Calculated properties

When an O atom (in H3OSi; bonded to H and Si; accepting an H bond from O, donating an H bond to O) of the adsorbed product of the step O-SiH3* + H2O → O-SiH2(OH)* + H2 (earlier: SiH3(NiPr2) binds at O-H and loses NiPr2 as HNiPr2) on OH-terminated amorphous InGaZnO4 (6.9 OH nm⁻²) (surface coverage 0.86 nm⁻²) is calculated with HSE06 ΔSCF on r²SCAN+rVV10 geometries (remark: not checked against measurements; one small patch, and a learned potential made the glass; the surface is metastable, as it has a lower form; the product may have lower forms), the EB(O 1s) − EB(O 1s of O bonded to 2 H in gas-phase H2O) is -3.36 eV.